Task: estimate the r²SCAN+U+rVV10 result for NiZrF7 (P21).
Answer: volume 12 Å³/atom

Q: What does r²SCAN+rVV10 give for Sc$_2$WTe$_5$ (scandium tungsten telluride) (P312, trigonal)?
A: The magnetic moment is 0.0 μB/atom.